First-principles data

Compound & Symmetry & Case & Functional & Remark & Principal ¹⁷O hyperfine value (smallest in size) [MHz] & Principal ¹⁷O hyperfine value (middle in size) [MHz] & Principal ¹⁷O hyperfine value (largest in size) [MHz] & Core-polarization part of the isotropic ¹⁷O hyperfine coupling [MHz] \\
\hline
monoclinic ZrO2 & P21/c & Cu on Zr's site, charge +1, spin 1, about C1 symmetry, nucleus: O with 3 Zr at 2.04 to 2.19 Å, 2.85 Å from the atom with the most spin & HSE06 & a lower, rearranged state exists & 0.32 & -0.38 & -6.82 & 1.83 \\
baddeleyite-type hafnia & - & Ru interstitial, charge +2, spin 1, about Ci symmetry, nucleus: O with 1 Ru at 2.00 Å and 3 Hf at 2.18 to 2.21 Å, 2.0 Å from the atom with the most spin, mean of 2 alike & HSE06 & the ground state is unsure & 1.10 & 2.02 & -12.6 & 3.24 \\
α-quartz germania & P3$_1$21 & defect pair of an O vacancy defect and an O vacancy defect, charge -1, spin 1/2, about C2 symmetry, nucleus: O with 2 Ge at 1.72 to 1.82 Å, 3.78 Å from the atom with the most spin, mean of 2 alike & HSE06 & - & -31.4 & -31.6 & -43.2 & 2.35 \\
alpha-aluminum oxide & - & O self-interstitial, charge +2, spin 1, about C1 symmetry, nucleus: O with 4 Al at 1.83 to 2.04 Å, 4.7 Å from the atom with the most spin & HSE06 & a lower, rearranged state exists; the ground state is unsure & 1.17 & 1.18 & -10.6 & 3.12 \\
quartz (silica) & P3$_2$21 & defect pair of As on the Si site and B on the Si site, charge +1, spin 1/2, about C1 symmetry, nucleus: O with 1 B at 1.45 Å and 1 Si at 1.65 Å, 2.2 Å from the atom with the most spin & HSE06 & HSE06, which gave the structure, may spread the hole too far & 33.1 & 33.6 & -159 & 53.7 \\
rutile TiO2 & P42/mnm & Cu on Ti's site, charge 0, spin 3/2, about C1 symmetry, nucleus: O with 2 Ti at 1.88 to 1.93 Å and 1 Cu at 1.99 Å, 1.99 Å from the atom with the most spin, mean of 3 alike & HSE06 & a lower, rearranged state exists & -9.11 & -9.73 & -34.3 & 6.96 \\
HfZrO$_4$ (HZO) & Pc & Si on the Hf site, polar orthorhombic phase, Hf and Zr in alternate (001) planes, charge +1, spin 1/2, about C1 symmetry, nucleus: O with 1 Si at 1.62 Å, 1 Zr at 2.33 Å and 1 Hf at 2.35 Å, 2.95 Å from the atom with the most spin & HSE06 & - & -0.72 & -0.76 & -8.09 & 1.80 \\
B1 magnesium oxide & - & P on the O site, charge +2, spin 1/2, about C2 symmetry, nucleus: O with 6 Mg at 2.09 to 2.18 Å, 2.84 Å from the atom with the most spin, mean of 2 alike & HSE06 & this charge is never the stable one & -4.34 & -4.41 & -22.6 & 4.87 \\
4H-silicon carbide & - & defect pair of Al on the Si site and an O interstitial, 4H polytype, charge 0, spin 1/2, on the quasi-cubic site of Si, about Cs symmetry, nucleus: O with 1 C at 1.37 Å, 1 Si at 1.67 Å and 1 Al at 1.86 Å, part of the defect, 1.37 Å from the atom with the most spin & HSE06 & - & -2.22 & -3.74 & -47.2 & 10.1 \\
InGaZnO$_4$ (IGZO) & P2/m & defect pair of Al on the Ga site and antisite Zn on the Ga sublattice, Ga and Zn ordered in rows, charge 0, spin 1/2, about Cs symmetry, nucleus: O with 1 Al at 1.88 Å and 3 In at 2.23 to 2.27 Å, 2.6 Å from the atom with the most spin & HSE06 & - & 2.93 & 3.01 & -25.1 & 7.88 \\
Si2N2O & Cmc21 & Ti on Si's site, charge -1, spin 1/2, about C1 symmetry, nucleus: O with 1 Si at 1.59 Å and 1 Ti at 1.84 Å, 1.84 Å from the atom with the most spin & HSE06 & - & 2.90 & 5.52 & 8.24 & -0.68 \\
c-indium(III) oxide & - & Al on the In site, charge +1, spin 1/2, on the In site with 6 O at a mean 2.19 Å, about C2 symmetry, nucleus: O with 1 Al at 1.93 Å and 2 In at 2.33 to 2.34 Å, with the most spin, mean of 2 alike & HSE06 & - & 11.6 & 13.0 & -211 & 65.0 \\